Formula & Space group & Functional & Result \\
\hline
tetragonal Mg2IrH2 & I4/mmm & r2SCAN meta-GGA & phonon-limited resistivity at 300 K along the best direction in r2SCAN 23.53 μΩ cm; ratio of the highest to the lowest resistivity by direction in r2SCAN 1.39; phonon-limited resistivity at 77 K by Ziman's formula in r2SCAN 2.49 μΩ cm; rise of the phonon-limited resistivity with temperature at 300 K in r2SCAN 0.463 % per K; Drude lifetime of the electrons at 300 K in r2SCAN 8.6 fs; plasma energy in r2SCAN 4.68 eV \\
tetragonal PdP2 (palladium diphosphide) & I-42d & r2SCAN meta-GGA & net moment 0.00 μB/atom \\